Calculated properties

DFT (r2SCAN) gives a nearest-neighbor Sn_{Hf}–Cu_{i} pair in monoclinic HfO2 (charge state -1) (remark: such values missed their lab check) an initial-state O 1s binding-energy shift from the perfect crystal (one atom 2.1 Å from the defect's centre, the 3rd highest in value of 3 sorts there) of -0.54 eV, an initial-state O 1s binding-energy shift from the perfect crystal (one atom 2.1 Å from the defect's centre, the 2nd highest in value of 3 sorts there) of -0.42 eV, an initial-state O 1s binding-energy shift from the perfect crystal (one atom 2.1 Å from the defect's centre, the highest in value of 3 sorts there) of -0.36 eV, an initial-state O 1s binding-energy shift from the perfect crystal (one atom 2.5 Å from the defect's centre) of -0.79 eV, an initial-state O 1s binding-energy shift from the perfect crystal (one atom 2.9 Å from the defect's centre, the lower in value of 2 sorts there) of 0.40 eV and an initial-state O 1s binding-energy shift from the perfect crystal (one atom 2.9 Å from the defect's centre, the higher in value of 2 sorts there) of 0.50 eV.